Co3CuN (Pm-3m) was studied in r2SCAN+DMFT at 600 K with a fixed double counting, where its change in resistivity ρ on lowering the assumed scattering rate from Γ to Γ/10 equals 37 % and its paramagnetic DMFT electronic thermal conductivity at 600 K equals 20.6 W m⁻¹ K⁻¹.
Within r2SCAN+DMFT at 600 K with a fixed double counting, Mn2Fe7 (P-3m1) is found to have a change in resistivity ρ on lowering the assumed scattering rate from Γ to Γ/10 of 7 %, a DMFT power factor in the paramagnetic state at 600 K of 0.0 μW/(cm K²) and a paramagnetic DMFT electronic thermal conductivity at 600 K of 16.4 W m⁻¹ K⁻¹.
Within r2SCAN+DMFT at 600 K with a fixed double counting, Fe13Pt3 (Amm2) is found to have a change in resistivity ρ on lowering the assumed scattering rate from Γ to Γ/10 of 9 %, a DMFT power factor in the paramagnetic state at 600 K of 0.0 μW/(cm K²) and a paramagnetic DMFT electronic thermal conductivity at 600 K of 18.2 W m⁻¹ K⁻¹.
K2NiF4-type Ba2RuO4 (I4/mmm) was studied in r2SCAN+DMFT at 600 K, where its change in resistivity ρ on lowering the assumed scattering rate from Γ to Γ/10 equals 31 % and its paramagnetic DMFT electronic thermal conductivity at 600 K equals 3.7 W m⁻¹ K⁻¹.
Mn12Os17 (I-43m) was studied in r2SCAN+DMFT at 600 K with a fixed double counting, where its change in resistivity ρ on lowering the assumed scattering rate from Γ to Γ/10 equals 44 % and its paramagnetic DMFT electronic thermal conductivity at 600 K equals 23.2 W m⁻¹ K⁻¹.
Mn3Pd5 (Cmmm) was studied in r2SCAN+DMFT at 600 K with a fixed double counting, where its change in resistivity ρ on lowering the assumed scattering rate from Γ to Γ/10 equals 20 %, its DMFT power factor in the paramagnetic state at 600 K equals 10.1 μW/(cm K²) and its paramagnetic DMFT electronic thermal conductivity at 600 K equals 15.7 W m⁻¹ K⁻¹.
Within r2SCAN+DMFT at 600 K with a fixed double counting, Fe5Si3 (P6_3/mcm) is found to have a change in resistivity ρ on lowering the assumed scattering rate from Γ to Γ/10 of 13 % and a paramagnetic DMFT electronic thermal conductivity at 600 K of 7.4 W m⁻¹ K⁻¹.
Within r2SCAN+DMFT at 600 K, Ag2IrO4 (C2/m) is found to have a change in resistivity ρ on lowering the assumed scattering rate from Γ to Γ/10 of 89 %.
Within r2SCAN+DMFT at 600 K with a fixed double counting, Fe3Rh (P4/mmm) is found to have a change in resistivity ρ on lowering the assumed scattering rate from Γ to Γ/10 of 9 %, a DMFT power factor in the paramagnetic state at 600 K of 0.0 μW/(cm K²) and a paramagnetic DMFT electronic thermal conductivity at 600 K of 19.1 W m⁻¹ K⁻¹.
Within r2SCAN+DMFT at 600 K with a fixed double counting, Fe2CoPt4Cu (P4mm) is found to have a change in resistivity ρ on lowering the assumed scattering rate from Γ to Γ/10 of 12 %, a DMFT power factor in the paramagnetic state at 600 K of 0.2 μW/(cm K²) and a paramagnetic DMFT electronic thermal conductivity at 600 K of 21.5 W m⁻¹ K⁻¹.
Within r2SCAN+DMFT at 600 K with a fixed double counting, CuIrO4 (Cmmm) (double counting: fixed, bands: r2scan, kelvin: 600) is found to have a change in resistivity ρ on lowering the assumed scattering rate from Γ to Γ/10 of 76 %.
Sc2ZrCo9 (R-3m) was studied in r2SCAN+DMFT at 600 K with a fixed double counting, where its change in resistivity ρ on lowering the assumed scattering rate from Γ to Γ/10 equals 58 %.
Within r2SCAN+DMFT at 600 K with U = 5.7 eV, J = 1.1 eV and a fixed double counting, Nb2Mn3Ni (P6_3/mmc) (u: 5.7, j: 1.1, double counting: fixed, bands: r2scan, kelvin: 600) is found to have a change in resistivity ρ on lowering the assumed scattering rate from Γ to Γ/10 of 2 %, a DMFT power factor in the paramagnetic state at 600 K of 0.0 μW/(cm K²) and a paramagnetic DMFT electronic thermal conductivity at 600 K of 11.4 W m⁻¹ K⁻¹.
Within r2SCAN+DMFT at 600 K with J = 0.6 eV and a fixed double counting, Fe2Co3Ga (P-3m1) (j: 0.6, double counting: fixed, bands: r2scan, kelvin: 600) is found to have a change in resistivity ρ on lowering the assumed scattering rate from Γ to Γ/10 of 7 %, a DMFT power factor in the paramagnetic state at 600 K of 1.7 μW/(cm K²) and a paramagnetic DMFT electronic thermal conductivity at 600 K of 12.1 W m⁻¹ K⁻¹.
CrMnB2 (Amm2) was studied in r2SCAN+DMFT at 600 K with a fixed double counting, where its change in resistivity ρ on lowering the assumed scattering rate from Γ to Γ/10 equals 35 % and its paramagnetic DMFT electronic thermal conductivity at 600 K equals 22.3 W m⁻¹ K⁻¹.
cubic perovskite SrFeO3 (j: 1.15, double counting: following, bands: r2scan, kelvin: 600) was studied in r2SCAN+DMFT at 600 K with J = 1.15 eV, where its change in resistivity ρ on lowering the assumed scattering rate from Γ to Γ/10 equals 4 %, its DMFT power factor in the paramagnetic state at 600 K equals 0.0 μW/(cm K²) and its paramagnetic DMFT electronic thermal conductivity at 600 K equals 2.7 W m⁻¹ K⁻¹.
MnPt5 (Cmmm) was studied in r2SCAN+DMFT at 600 K with a fixed double counting, where its change in resistivity ρ on lowering the assumed scattering rate from Γ to Γ/10 equals 69 %.
Within r2SCAN+DMFT at 600 K with a fixed double counting, Th2Mn2C3 (C2/m) (double counting: fixed, bands: r2scan, kelvin: 600) is found to have a change in resistivity ρ on lowering the assumed scattering rate from Γ to Γ/10 of 60 %.
Within r2SCAN+DMFT at 600 K with a fixed double counting, Fe3AlC (R-3m) is found to have a change in resistivity ρ on lowering the assumed scattering rate from Γ to Γ/10 of 46 %.
Within r2SCAN+DMFT at 600 K with a fixed double counting, MnFeCo2 (P4/mmm) is found to have a change in resistivity ρ on lowering the assumed scattering rate from Γ to Γ/10 of 7 %, a DMFT power factor in the paramagnetic state at 600 K of 1.1 μW/(cm K²) and a paramagnetic DMFT electronic thermal conductivity at 600 K of 15.4 W m⁻¹ K⁻¹.
SmMn6Sn4Ge2 (P6/mmm) (j: 0.6, double counting: fixed, bands: r2scan, kelvin: 600) was studied in r2SCAN+DMFT at 600 K with J = 0.6 eV and a fixed double counting, where its change in resistivity ρ on lowering the assumed scattering rate from Γ to Γ/10 equals 2 %, its DMFT power factor in the paramagnetic state at 600 K equals 0.2 μW/(cm K²) and its paramagnetic DMFT electronic thermal conductivity at 600 K equals 6.5 W m⁻¹ K⁻¹.
Within r2SCAN+DMFT at 600 K with J = 1.4 eV and a fixed double counting, MnNiSi2 (P2_1) (j: 1.4, double counting: fixed, bands: r2scan, kelvin: 600) is found to have a change in resistivity ρ on lowering the assumed scattering rate from Γ to Γ/10 of 0.00 % and a paramagnetic DMFT electronic thermal conductivity at 600 K of 4.81 W m⁻¹ K⁻¹.
Within r2SCAN+DMFT at 600 K with J = 0.3 eV and a fixed double counting, Fe2Co3Ge (P-3m1) (j: 0.3, double counting: fixed, bands: r2scan, kelvin: 600) is found to have a change in resistivity ρ on lowering the assumed scattering rate from Γ to Γ/10 of 18 % and a paramagnetic DMFT electronic thermal conductivity at 600 K of 17.9 W m⁻¹ K⁻¹.
Within r2SCAN+DMFT at 600 K with J = 0.3 eV and a fixed double counting, Fe3Ni5 (Cmmm) (j: 0.3, double counting: fixed, bands: r2scan, kelvin: 600) is found to have a change in resistivity ρ on lowering the assumed scattering rate from Γ to Γ/10 of 54 %.
Within r2SCAN+DMFT at 600 K with a fixed double counting, YFe5B2 (Immm) is found to have a change in resistivity ρ on lowering the assumed scattering rate from Γ to Γ/10 of 10 %, a DMFT power factor in the paramagnetic state at 600 K of 0.0 μW/(cm K²) and a paramagnetic DMFT electronic thermal conductivity at 600 K of 15.2 W m⁻¹ K⁻¹.
Within r2SCAN+DMFT at 600 K with a fixed double counting, Fe5Ga2Si (I4/mmm) is found to have a change in resistivity ρ on lowering the assumed scattering rate from Γ to Γ/10 of 8 % and a paramagnetic DMFT electronic thermal conductivity at 600 K of 12.4 W m⁻¹ K⁻¹.
Within r2SCAN+DMFT at 600 K with a fixed double counting, Fe5Co4 (I4/mmm) (double counting: fixed, bands: r2scan, kelvin: 600) is found to have a change in resistivity ρ on lowering the assumed scattering rate from Γ to Γ/10 of 8 %, a DMFT power factor in the paramagnetic state at 600 K of 0.4 μW/(cm K²) and a paramagnetic DMFT electronic thermal conductivity at 600 K of 18.3 W m⁻¹ K⁻¹.
Cr5S8 (C2/m) was studied in r2SCAN+DMFT at 600 K with a fixed double counting, where its change in resistivity ρ on lowering the assumed scattering rate from Γ to Γ/10 equals 9 %, its DMFT power factor in the paramagnetic state at 600 K equals 7.6 μW/(cm K²) and its paramagnetic DMFT electronic thermal conductivity at 600 K equals 1.8 W m⁻¹ K⁻¹.
Within r2SCAN+DMFT at 600 K with a fixed double counting, MnCo5Ga6 (Immm) is found to have a change in resistivity ρ on lowering the assumed scattering rate from Γ to Γ/10 of 30 % and a paramagnetic DMFT electronic thermal conductivity at 600 K of 12.6 W m⁻¹ K⁻¹.
Within r2SCAN+DMFT at 600 K with J = 0.97 eV and a fixed double counting, Fe3GaGe2 (P6/mmm) (j: 0.97, double counting: fixed, bands: r2scan, kelvin: 600) is found to have a change in resistivity ρ on lowering the assumed scattering rate from Γ to Γ/10 of 9 % and a paramagnetic DMFT electronic thermal conductivity at 600 K of 10.5 W m⁻¹ K⁻¹.
Y3ThMn4Si4 (P4mm) was studied in r2SCAN+DMFT at 600 K with a fixed double counting, where its change in resistivity ρ on lowering the assumed scattering rate from Γ to Γ/10 equals 8 %, its DMFT power factor in the paramagnetic state at 600 K equals 0.0 μW/(cm K²) and its paramagnetic DMFT electronic thermal conductivity at 600 K equals 7.3 W m⁻¹ K⁻¹.
NiPtO2 (R-3m) was studied in r2SCAN+DMFT at 600 K, where its change in resistivity ρ on lowering the assumed scattering rate from Γ to Γ/10 equals 84 %.